Within r2SCAN+rVV10, the (011) surface of Tl3PS4 (Pnma) (ending in S over S, from the bulk band edges) is found to have an E_vac − E_CBM of 3.40 eV.